Computed values

- clean Si(001)-2×1, band of the symmetric Ge-H stretch of GeH2 bonded to Ge (one mode per cell) at the reacting site after the step Ge2H6(g) → Ge2H5* + H* (at neighbouring atoms of two dimers in one row (bare Si and bare Si)), 2.4 nm² cell: PBEsol (remark: not checked against measurements; the product may have lower forms) infrared intensity (per cell, field normal to the surface) 17 km/mol